Computed values

1. silicon (100) surface, 2×1 dimer reconstruction, with one hydrogen atom on each dimer atom, reaction TiBr4 → TiBr3* + Br* (opening one of the surface's Si-Si bonds), 1.18 nm² surface unit cell, gas-phase pressure of 10 Pa: transition-state theory on optB88-vdW//r2SCAN+rVV10 (remark: r2SCAN+rVV10 missed its lab check on sticking probabilities; with estimated vibrations) lg(k/s⁻¹) for the reaction starting from the adsorbed state, 250 °C -1.1
2. beryllium–palladium neutral-atom pair in isolation, lowest state found, E(AB) − E(A) − E(B): scalar-relativistic r2SCAN (remark: not checked against measurements) V(r = 0.4 Å) 741.1 eV, V(r = 0.45 Å) 533.7 eV, V(r = 0.5 Å) 394.4 eV, V(r = 0.6 Å) 228.3 eV, V(r = 0.7 Å) 136.8 eV, V(r = 0.8 Å) 82.27 eV
3. amorphous Si₃N₄, surface groups: 4.3 NH₂/nm² + 4.3 NH/nm², reaction N-H* + MoO2Cl2 → N-MoO2Cl* + HCl at a full inhibitor layer of trichloro(propyl)silane (bound by Si(nPr)Cl3 + H* → SiC3H7Cl2* + HCl; 2.6 per nm²), less one molecule per cell,, A = 1.16 nm² per cell: optB88-vdW//r2SCAN+rVV10 (remark: not checked against measurements; its edge-sharing tetrahedra may be unusually reactive; one patch of a glass that a learned potential made; the slab has a lower form) ΔE, separated reactants → separated products 0.20 eV
4. charge-compensated Cd-doped Hf₀.₅Zr₀.₅O₂, space group Pbcn (No. 60), 3.12% cation-site doping, 1.56% of O sites vacant, unstressed, disorder represented by a single Zr₁₆Hf₁₅CdO₆₃ quasirandom cell: r2SCAN+rVV10 average AIM (Bader) charge of Cd 1.33 e, average AIM (Bader) charge of Hf 2.73 e, average AIM (Bader) charge of Zr 2.70 e, average AIM (Bader) charge of O -1.36 e
5. F⁺ fragment ion production via e⁻ + PF₂ → PF + F⁺ + 2e⁻ in the gas phase: r2SCAN-D4//ωB97X-D3(BJ) (remark: not checked against measurements) 0 K thermochemical limit for the reaction 22.63 eV
6. clean molybdenum (110) surface, reaction Hf(MeCp)2Me(OMe) → Hf(MeCp)2(OMe)* + Me* (Hf(MeCp)2Me(OMe) = methoxo(methyl)bis(methylcyclopentadienyl)hafnium), A = 1.12 nm² per cell: r2SCAN+rVV10 (remark: this method missed its lab check on barriers) ΔE‡ relative to the separated reactants -1.80 eV
7. single I_Al defect 4.7 Å beneath the Al-terminated (001) surface of θ-CuAl₂: RPBE on rescaled rev-vdW-DF2 geometries (remark: the same calculation in rev-vdW-DF2 missed its lab check on pure metals; run without spin, though it may be magnetic) energy to replace one aluminum atom with iodine, referred to gaseous HI less half a molecule of H₂ and to solid aluminum 2.79 eV
8. single Cu adatom on 1L-WSe₂: r2SCAN+rVV10 nearest Se neighbor distance in the transition-state geometry of the most favorable hop 2.40 Å, transition-state height above the clean surface's topmost atom, for the lowest-barrier hop 1.74 Å, Bader charge at the transition state of the lowest-barrier hop 0.19 e, Hirshfeld spin moment (absolute value) of the diffusing adatom at the top of the lowest hopping barrier 0.47 Bohr magnetons
9. α-quartz SiO₂ (P3₂21, no. 154), Sn on the Si site next to a Si vacancy defect, in the q = 0 charge state: r2SCAN meta-GGA O Bader charge (one atom, 3.1 Å from the defect center) -1.46 e, mean Bader charge on 2 Si atoms at 3.3 Å from the defect centre 3.21 e, mean Bader charge on 3 O atoms at 3.6 Å from the defect centre -1.61 e, Si Bader charge (one atom, 3.6 Å from the defect center) 3.21 e, Si Bader charge (one atom, 3.9 Å from the defect center) 3.23 e, O Bader charge (one atom, 3.9 Å from the defect center) -1.61 e
10. Lu-doped rocksalt Al₀.₇₅Sc₀.₂₅N with 4.17% of the cation sites substituted, unstressed, disorder represented by a single Al₃₄Sc₁₂Lu₂N₄₈ quasirandom cell: r2SCAN+rVV10 average volume per cation 18.61 Å³
11. gas-phase reaction SeO(OH)⁻ → SeO + OH⁻: ωB97M-V//ωB97X-D3(BJ) (remark: not checked against measurements) E_diss at 0 K 2.30 eV
12. [SbF₃(H₂O)₂] in aqueous solution, roughly square pyramidal, singlet: B3LYP-D4/C-PCM with 12 explicit outer waters Sb–F bond length (avg.) 2.037 Å, average antimony–water bond length 2.438 Å, number of H-bonds donated to outer-shell waters 4, total number of HBs accepted from the outer solvating waters 2
13. potassium–krypton neutral-atom pair in isolation, lowest state found, E(AB) − E(A) − E(B): scalar-relativistic PBE0 (remark: not checked against measurements) V(r = 0.6 Å) 731.6 eV, V(r = 0.7 Å) 459.4 eV, V(r = 0.8 Å) 304.4 eV, V(r = 0.9 Å) 205.7 eV, V(r = 1 Å) 139.4 eV, V(r = 1.1 Å) 96.30 eV
14. Nb (Im3̄m, no. 229), fully relaxed (110)[11̄1] shear deformation: r2SCAN meta-GGA ε_⊥ (normal to the slip plane) at shear strain γ = 1.4% -0.3 %
15. amorphous InGaZnO4 of low density (5.24 g/cm³), O atom (bonded to 3 In and 1 Ga; 2.85 Å from the defect) at an O vacancy holding two H (charge 0; as two H on metals; the missing O was bonded to 2 Ga and 1 Zn; nearest metals Ga at 1.9 Å, Zn at 2.1 Å, Ga at 2.2 Å, In at 3.4 Å and Ga at 3.7 Å): r2SCAN meta-GGA (remark: such values missed their lab check; a learned potential made the glass; the sign means little, as η is near 1) ¹⁷O quadrupole coupling C_Q (eQV_zz/h) -1.95 MHz, EFG asymmetry parameter η 0.94
16. gaseous SiMe3F, name: fluorotrimethylsilane: ωB97M-V without VV10//ωB97X-D3(BJ) (remark: not checked against measurements) mean static electronic polarizability ⟨α⟩ 9.45 Å³
17. Ru monomer on Co(0001) with a quarter of the first-layer atoms replaced by Pd: RPBE (remark: the added element's arrangement is assumed) adatom–Co bond length (shortest) at the most stable site 2.38 Å, height above the topmost atom of the clean surface at the most stable adsorption site 1.49 Å, Bader partial charge at the energetically preferred site -0.08 e, absolute value of the Hirshfeld-projected spin moment on the adatom, most stable site 1.97 Bohr magnetons
18. m-ZrO₂, Te on the O site, at the O site with 4 Zr neighbors (average distance 2.21 Å), spin moment 0 μB in the +6 charge state and 1 μB in the +5 charge state: DD-r2SCAN (remark: it has rearranged away from the named sites; one charge is never the lowest (negative U); an unsure charge correction; one vibration describes it poorly; the host also self-traps holes; such barriers missed their lab check, and real ones can be far lower) E_b,p (classical, CC diagram, q = +5 before capture) 0.00 eV, Marcus barrier for hole capture in charge state +5 0.01 eV
19. Mn substituting for Al at the Σ5 (310)[001] symmetric tilt grain boundary in NiAl with the CsCl structure, solute replacing Al at 1.9 Å from the GB plane, coverage of 1 atom per 0.78 nm²: r2SCAN meta-GGA (remark: not checked against measurements) E_seg vs. substitutional solute in bulk NiAl (E_seg < 0: segregation favored) -0.06 eV
20. anatase cell of 8 TiO₂ units with 1 Ga and 1 P occupying Ti positions, lowest-energy configuration found, zero stress, space group P1, axes of the ideal anatase cell with a ≤ b: PBEsol on r2SCAN+rVV10 geometries (remark: not checked against measurements) a-axis Born effective charge averaged over the Ti atoms 6.66 e, site-averaged b-axis Born effective charge of titanium 5.99 e, ⟨Z*_cc⟩ of Ti 4.55 e, a-axis Born effective charge averaged over the Ga atoms 2.96 e, site-averaged b-axis Born effective charge of gallium 2.83 e, ⟨Z*_cc⟩ of Ga 4.23 e
21. polar orthorhombic (Pca21) ZrO₂ with Gd on 12.5% of the cation sites and Nb on 12.5% of the cation sites, at zero stress, single quasirandom Zr₂₄Gd₄Nb₄O₆₄ supercell without domain walls, tensor axes: 1 long axis, 3 along P (P = 0 in fluorite): HSE06 hybrid DFT (remark: not checked against measurements; the polar phase is strongly distorted; uncertain, as one strain is very soft) piezoelectric tensor component d33 -4.2 pm/V, piezoelectric tensor component d31 -13.2 pm/V, piezoelectric tensor component d32 -3.7 pm/V, piezoelectric tensor component d15 -21.9 pm/V, piezoelectric tensor component d24 14.6 pm/V
22. Al:Hf₀.₅Zr₀.₅O₂ in the antipolar Pbca phase, 6.25 cation% Al, with compensating V_O on 1.56% of O sites, coherent with the (001) plane of the polar phase at -1% biaxial strain, in its own most stable orientation, one SQS supercell (Hf₁₅Zr₁₅Al₂O₆₃): DFT (PBEsol) (remark: not checked against measurements) shortest pseudocubic lattice parameter 4.964 Å, pseudocubic lattice parameter b_pc, with a_pc ≤ b_pc ≤ c_pc 5.072 Å, longest edge of the pseudocubic cell 5.178 Å
23. MoP (P6̄m2, no. 187), unsupported nanowire of diameter 0.95 nm with its axis along [21̄1̄0], made, modeled as a periodic Mo₈P₈ cell of 16 atoms: r2SCAN meta-GGA (remark: this method missed its lab check on elements' work functions; magnetic here, unlike the bulk, perhaps spuriously) workfunction ϕ 4.52 eV
24. nitrogen–iridium neutral-atom pair in isolation, lowest-energy state found, zero impact parameter, as a function of c.m. collision energy: scalar-relativistic CCSD(T) (remark: not checked against measurements; lacks spin-orbit coupling, which matters here) distance of closest approach at 1 eV 1.278 Å, distance of closest approach at 3 eV 1.246 Å, distance of closest approach at 10 eV 1.165 Å, distance of closest approach at 30 eV 1.036 Å, distance of closest approach at 100 eV 0.849 Å
25. the reaction cyclo[CH2CH2CH2CH2CH2CH2CH2CH2]* → cyclo[CH2CH2CH2CH2CH2CH2CH2CH]* + H* on Rh(211): harmonic transition-state theory on optB88-vdW//rev-vdW-DF2 (remark: the same calculation in rev-vdW-DF2 missed its lab check on barriers) log10(k_1/s⁻¹), forward step, T = 200 °C 8.2, log10(k_1/s⁻¹), forward step, T = 300 °C 9.1, log10(k_1/s⁻¹), forward step, T = 400 °C 9.7, log10(k_rev/s⁻¹) at 300 °C, per site at unit coverages 7.1, log10 of the reactive sticking coefficient at 300 °C 0.0
26. alpha-Al2O3 (R-3c), F on O's site, charge -1, F relaxed off the site, like an interstitial beside a vacancy, no free-carrier scattering, averaged over directions: HSE06 (partly with r2SCAN force constants) + T-matrix and Boltzmann transport (remark: the same calculation in r2SCAN missed its lab check on dopants that give free carriers; the defect's scattering is probably a little low) defect concentration for a 10% reduction in lattice thermal conductivity at 300 K 1.8e+19 cm^-3, defect concentration for a 50% reduction in lattice thermal conductivity at 300 K 2.5e+20 cm^-3
27. GaN (F-43m), coherent twin boundary on (111), a rotation twin, repeated every 34 Å: r2SCAN meta-GGA (remark: not checked against measurements; a shift away from the gap comes only from the repetition) calculated BGN -0.006 eV, valence band maximum relative to that of the perfect crystal 0.006 eV, E_CBM − E_CBM(perfect crystal) 0.013 eV
28. clean tungsten (110) surface, reaction HfCl4 → HfCl3* + Cl* at a full inhibitor layer of acetylacetone (enol) (bound by Hacac → C5H7O2* + ½ H2; 2.7 per nm²), A = 1.48 nm² per cell: r2SCAN+rVV10 (remark: not checked against measurements; from a constrained structure, not a true saddle; the top may be a constrained point on the way into the layer) ΔE‡ relative to the separated reactants 0.25 eV, ΔE_TS, inhibited minus uninhibited surface, each at its best site 3.27 eV
29. amorphous Ga-Zn mixed oxide with a molar Ga-to-Zn ratio of 2:1, Ga atom (neighbours O at 1.80, 1.82, 1.88 and 1.89 Å; nearest metal Ga at 2.98 Å; 4.26 Å from the defect) at an O vacancy (charge +1; the missing O was bonded to 3 Ga; nearest metals Ga at 1.6 Å, Ga at 1.9 Å, Ga at 2.2 Å, Zn at 3.4 Å and Ga at 3.5 Å): LAK on r2SCAN geometries (remark: not checked against measurements; a learned potential made the glass; the isotropic part lacks core polarization; this form is never the stable one in HSE06) ⁶⁹Ga isotropic hyperfine coupling constant 19.4 MHz, principal ⁶⁹Ga hyperfine coupling constant of smallest magnitude 17.4 MHz, principal value of A(⁶⁹Ga) with the second-largest magnitude 17.9 MHz, largest-magnitude ⁶⁹Ga A-tensor principal component 22.8 MHz
30. reaction of the F⁻ anion with SiH₂F–GeH₃ (model compound for SiGe) that cleaves the Si–Ge linkage in water, extra explicit waters: 3, etchant: 1 M, mechanism: associative: r2SCAN-D4/SMD//B3LYP-D4 (remark: this method missed its lab check; in ωB97M-V/SMD it lies below a neighboring minimum, so is no barrier from that side) Gibbs free energy of TS2 (Si–O bond formation) relative to the separated reactants at 25 °C 38.2 kJ mol⁻¹
31. polar dissociation of an isolated TaH₂F₂ molecule to TaH₂F⁺ and F⁻ by electron impact: B2GP-PLYP-D3(BJ)//ωB97X-D3(BJ) (remark: not checked against measurements) 0 K thermochemical limit for the reaction 11.20 eV
32. N₂/HfSi(210) adsorption system (Si-terminated surface, crystal axes chosen so that b < c < a): RPBE//rev-vdW-DF2 (remark: the same calculation in rev-vdW-DF2 missed its lab check) surface binding energy of the adsorbate, E_b (negative if bound) -0.35 eV, E_f (vs. NH₃(g), H₂(g)) 1.26 eV